Computed values

r2SCAN+rVV10 gives a free-standing (010) nanosheet of β-Ga2O3 (C2/m) containing 10 layers of cations (indexed on a 12.2 × 3.0 × 5.8 Å cell, with 3 × (O added as a peroxide) on each face per 69 Å² cell) (remark: not checked against measurements) a ⟨M–O⟩ bond length of 2-coordinated surface O atoms of 1.79 angstrom, an average Bader charge of 2-fold coordinated surface O of -1.20 e, a ⟨M–O⟩ bond length of 3-coordinated surface O atoms of 1.93 angstrom, an average Bader charge of 3-fold coordinated surface O of -1.25 e, a mean bond length of peroxide O bound to 1 cation (at the surface) of 1.86 Å and a mean Bader charge of peroxide O bound to 1 cation (at the surface) of -0.57 e.
r2SCAN+rVV10 predicts that free-standing GeO2 in the rutile structure (P42/mnm, (101) slab, thickness = 6 cation layers) (in-plane lattice relaxed, with areas as cut, bare) (remark: not checked against measurements) has a ⟨M–O⟩ bond length of 2-coordinated surface O atoms of 1.80 angstrom, an average Bader charge of 2-fold coordinated surface O of -1.20 e, a ⟨M–O⟩ bond length of 3-coordinated surface O atoms of 1.96 angstrom and an average Bader charge of 3-fold coordinated surface O of -1.25 e.
r2SCAN+rVV10 predicts that free-standing SnO2 in the rutile structure (P42/mnm, (101) slab, thickness = 2 cation layers) (bare) (remark: not checked against measurements) has a ⟨M–O⟩ bond length of 2-coordinated surface O atoms of 1.97 angstrom, an average Bader charge of 2-fold coordinated surface O of -1.19 e, a ⟨M–O⟩ bond length of 3-coordinated surface O atoms of 2.11 angstrom and an average Bader charge of 3-fold coordinated surface O of -1.28 e.